DFT results

r²SCAN predicts that Mg$_{2}$Ga$_{2}$O$_{5}$ in P$\bar{1}$ has a calculated direct band gap of 3.58 eV.

r²SCAN gives rock-salt baria in Fm$\bar{3}$m (NSP calculation) a calculated direct band gap of 2.38 eV. Experimentally, BaO (NaCl type, Fm-3m) has a smallest direct gap of 3.98 eV (single crystal, 2 K, direct gap at X point).

r²SCAN predicts that Sr$_{3}$LaWN$_{5}$ in P2$_{1}$/c has a calculated direct band gap of 2.25 eV.

HSE06 predicts that Ag$_{6}$O(SeO$_{3}$)$_{2}$ in R$\bar{3}$m has a calculated direct band gap of 2.49 eV, a mass per unit volume of 6.23 g cm⁻³ and an energy relative to competing phases of 85 meV per atom.

r2SCAN+rVV10 gives Mg$_{2}$HgO$_{3}$ in C2/m a calculated direct band gap of 2.66 eV.

r2SCAN+U predicts that InF3 in R-3c (no spin) has a calculated direct band gap of 5.18 eV. Measurements on InF3 (R-3c) find a band gap of 8.2 eV.

HSE06 gives MgTcO$_{3}$ in R$\bar{3}$ a calculated direct band gap of 3.58 eV.

PBEsol gives tungsten dinitride in P$\bar{6}$m2 a calculated direct band gap of 1.41 eV.

HSE06 predicts that Cs2GeSi in Ibca has a calculated direct band gap of 1.64 eV and a calculated E$_{gap}$ with SO coupling of 1.62 eV.

r2SCAN+D4 gives Bi3AsTe3 in P21/m a calculated direct band gap of 0.47 eV.

r²SCAN gives Y$_{2}$MgPdO$_{5}$ in P2$_{1}$/m a calculated direct band gap of 2.37 eV.

HSE06 gives BaCu$_{3}$O$_{4}$ in P4/mmm a calculated direct band gap of 2.60 eV.